We ran ωB97X-D3(BJ) on the transition state of the gas-phase ligand exchange Ti(N(CH3)2)4 + SiH2I2 → Ti(N(CH3)2)3I + SiH2IN(CH3)2 (via the spin-singlet route) and found that its magnitude of the imaginary vibrational frequency is 59 1/cm and its overall charge on the first reactant's atoms by Hirshfeld (stockholder) partitioning is 0.20 e.
When the transition state of the gas-phase oxidative addition Ir(C2H4)Cp + CH4 → IrH(C2H4)(CH3)Cp (singlet path, step 2 of 2) is calculated with ωB97X-D3(BJ), the magnitude of the imaginary vibrational frequency is 563 1/cm and the overall charge on the first reactant's atoms by Hirshfeld (stockholder) partitioning is -0.04 e.
We ran B3LYP-D4/C-PCM on the transition state of the first step in aqueous-phase Ga-O cleavage of the Ga₂O₃ model compound Ga(OH)F(H₂O)-OGa(OH)₂(H₂O) by HF plus H₃O⁺ (3 further explicit waters, etchant at 1 mol/L, its parts already together, a path on which the metal first binds the new group; at this point: Ga-F forms) and found that its magnitude of the imaginary vibrational frequency is 50 1/cm.
We ran ωB97X-D3(BJ) on the TaBr₂Cl₃ + HCl → TaBrCl₄ + HBr TS (protolysis, gas phase) (via the spin-singlet route) and found that its magnitude of the imaginary vibrational frequency is 546 1/cm and its overall charge on the first reactant's atoms by Hirshfeld (stockholder) partitioning is 0.00 e.
We ran ωB97X-D3(BJ) on the transition state for the insertion reaction SiH₂Cl₂ + SiHCl → SiH₂ClSiHCl₂ in the gas phase (via the spin-singlet route) and found that its magnitude of the imaginary vibrational frequency is 154 1/cm and its overall charge on the first reactant's atoms by Hirshfeld (stockholder) partitioning is -0.01 e.
We ran ωB97X-D3(BJ) on TS(Ga(CH₃)₃ + O → Ga(CH₂)(CH₃)₂ + OH, gas-phase abstraction) (S = 1 pathway) and found that its magnitude of the imaginary vibrational frequency is 1535 1/cm, its d(Ga–O) of the additional bond between the reactants is 1.87 Å, its Ga–O Mayer BO (additional inter-reactant bond) is 0.86, its d(C–O) of the additional bond between the reactants is 2.37 Å, its C–O Mayer BO (additional inter-reactant bond) is 0.14 and its overall charge on the first reactant's atoms by Hirshfeld (stockholder) partitioning is 0.34 e.
We ran ωB97X-D3(BJ) on the transition state of the gas-phase ligand exchange Rh(Me-amd)(CO)2 + AlCl3 → RhCl(CO)2 + Al(Me-amd)Cl2 (singlet path, step 2 of 2; Me-amd: N,N'-dimethylacetamidinate) and found that its magnitude of the imaginary vibrational frequency is 52 1/cm and its overall charge on the first reactant's atoms by Hirshfeld (stockholder) partitioning is 0.35 e.
We ran ωB97X-D3(BJ) on the transition state of the gas-phase oxidative addition Rh(hfac)(CO)2 + H2O → RhH(hfac)(OH)(CO)2 (singlet path; hfac: hexafluoroacetylacetonate) and found that its magnitude of the imaginary vibrational frequency is 1200 1/cm and its overall charge on the first reactant's atoms by Hirshfeld (stockholder) partitioning is 0.14 e.
When the activated complex through which GeH₄ and BCl₃ exchange ligands in the gas phase to form GeH₃Cl and BHCl₂ (via the spin-singlet route) is calculated with ωB97X-D3(BJ), the magnitude of the imaginary vibrational frequency is 311 1/cm, the d(Ge–B) of the additional bond between the reactants is 2.65 Å, the Ge–B Mayer BO (additional inter-reactant bond) is 0.15 and the overall charge on the first reactant's atoms by Hirshfeld (stockholder) partitioning is 0.27 e.
When the transition state of the gas-phase protolysis Rh(EtCp)(CO)2 + CH3SH → Rh(CH3S)(CO)2 + EtCpH (singlet path; EtCpH: 1-ethylcyclopentadiene) is calculated with ωB97X-D3(BJ), the magnitude of the imaginary vibrational frequency is 1035 1/cm and the overall charge on the first reactant's atoms by Hirshfeld (stockholder) partitioning is -0.01 e.
We ran ωB97X-D3(BJ) on the transition state of the gas-phase oxygen transfer TaHCp2 + N2O → TaH(O)Cp2 + N2 (triplet path) and found that its magnitude of the imaginary vibrational frequency is 350 1/cm, its d(Ta–N) of the additional bond between the reactants is 2.58 Å, its Ta–N Mayer BO (additional inter-reactant bond) is 0.34, its overall charge on the first reactant's atoms by Hirshfeld (stockholder) partitioning is 0.40 e and its excess of spin-up over spin-down electrons on the first reactant's atoms is 1.05.
We ran ωB97X-D3(BJ) on the transition state of the gas-phase abstraction Sb(N(CH3)2)3 + H → Sb(CH3NCH2)(N(CH3)2)2 + H2 (along the doublet reaction coordinate) and found that its magnitude of the imaginary vibrational frequency is 1052 1/cm, its overall charge on the first reactant's atoms by Hirshfeld (stockholder) partitioning is 0.07 e and its excess of spin-up over spin-down electrons on the first reactant's atoms is 0.49.
We ran ωB97X-D3(BJ) on the transition state of the gas-phase protolysis Si(CH3)3(N(CH3)2) + CH3CH2OH → Si(CH3)3(OCH2CH3) + HN(CH3)2 (via the spin-singlet route) and found that its magnitude of the imaginary vibrational frequency is 309 1/cm and its overall charge on the first reactant's atoms by Hirshfeld (stockholder) partitioning is 0.21 e.
We ran ωB97X-D3(BJ) on the transition state of the gas-phase oxidative addition RhCl(CO) + HF → RhHClF(CO) (singlet path) and found that its magnitude of the imaginary vibrational frequency is 1068 1/cm and its overall charge on the first reactant's atoms by Hirshfeld (stockholder) partitioning is 0.19 e.
We ran ωB97X-D3(BJ) on the transition state of the gas-phase protolysis W(OH)3F3 + H2O → W(OH)4F2 + HF (singlet path) and found that its magnitude of the imaginary vibrational frequency is 110 1/cm and its overall charge on the first reactant's atoms by Hirshfeld (stockholder) partitioning is 0.00 e.
We ran ωB97X-D3(BJ) on the transition state of the gas-phase ligand exchange HfH(CH3O)3 + AlH3 → HfH2(CH3O)2 + AlH2(CH3O) (singlet path) and found that its magnitude of the imaginary vibrational frequency is 306 1/cm, its d(Hf–Al) of the additional bond between the reactants is 2.84 Å, its Hf–Al Mayer BO (additional inter-reactant bond) is 0.31, its d(H–Al) of the additional bond between the reactants is 1.66 Å, its H–Al Mayer BO (additional inter-reactant bond) is 0.65 and its overall charge on the first reactant's atoms by Hirshfeld (stockholder) partitioning is 0.16 e.
We ran ωB97X-D3(BJ) on the SiH₂I₂ + HBr → SiH₂BrI + HI TS (protolysis, gas phase) (via the spin-singlet route) and found that its magnitude of the imaginary vibrational frequency is 291 1/cm and its overall charge on the first reactant's atoms by Hirshfeld (stockholder) partitioning is -0.25 e.
We ran ωB97X-D3(BJ) on the transition state of the gas-phase silylation Hf(N(CH3)2)3Cp + Si2H6 → Hf(N(CH3)2)2(SiH3)Cp + SiH3N(CH3)2 (via the spin-singlet route) and found that its magnitude of the imaginary vibrational frequency is 231 1/cm, its d(Hf–Si) of the additional bond between the reactants is 2.89 Å, its Hf–Si Mayer BO (additional inter-reactant bond) is 0.27, its d(Hf–H) of the additional bond between the reactants is 2.43 Å, its Hf–H Mayer BO (additional inter-reactant bond) is 0.17 and its overall charge on the first reactant's atoms by Hirshfeld (stockholder) partitioning is 0.18 e.
When the In(CH₃)(OH)₂ + H₂O → In(OH)₃ + CH₄ TS (protolysis, gas phase) (via the spin-singlet route) is calculated with ωB97X-D3(BJ), the magnitude of the imaginary vibrational frequency is 1463 1/cm and the overall charge on the first reactant's atoms by Hirshfeld (stockholder) partitioning is 0.08 e.
When the activated complex through which RuOF₄ and AlH(CH₃)₂ exchange ligands in the gas phase to form RuH(O)F₃ and Al(CH₃)₂F (via the spin-singlet route) is calculated with ωB97X-D3(BJ), the magnitude of the imaginary vibrational frequency is 38 1/cm and the overall charge on the first reactant's atoms by Hirshfeld (stockholder) partitioning is 0.24 e.
We ran ωB97X-D3(BJ) on the transition state of the gas-phase reaction Mo(N(CH3)2)4 + Si(OH)(NH2)3 → Mo(OSi(NH2)3)(N(CH3)2)3 + HN(CH3)2 (singlet path; second reactant: a molecular model of a silanol on nitride; surface modeled: silicon nitride) and found that its magnitude of the imaginary vibrational frequency is 824 1/cm and its overall charge on the first reactant's atoms by Hirshfeld (stockholder) partitioning is 0.15 e.
When the transition state of the gas-phase protolysis TiCpCl3 + CH3OH → Ti(CH3O)Cl3 + CpH (singlet path) is calculated with ωB97X-D3(BJ), the magnitude of the imaginary vibrational frequency is 1262 1/cm and the overall charge on the first reactant's atoms by Hirshfeld (stockholder) partitioning is -0.11 e.
We ran B3LYP-D4/C-PCM on the first transition state in the aqueous cleavage of the Sn-O bond of Sn(OH)3-OIn(OH)2(H2O) (a cluster model of an oxide of In, Ga, Zn or Sn, such as IGZO or ITO) by oxalic acid (3 further explicit waters, etchant at 1 mol/L, a path on which the metal first binds the new group; at this point: Sn-O forms) and found that its magnitude of the imaginary vibrational frequency is 48 1/cm, its d(Sn–O) of the forming bond is 3.042 Å and its attack angle relative to the bond to the leaving group is 141 deg.
We ran ωB97X-D3(BJ) on the transition state of the gas-phase protolysis Al(CH3)2Cl + CH3C(O)OH → Al(CH3C(O)O)(CH3)2 + HCl (singlet path) and found that its magnitude of the imaginary vibrational frequency is 172 1/cm and its overall charge on the first reactant's atoms by Hirshfeld (stockholder) partitioning is 0.10 e.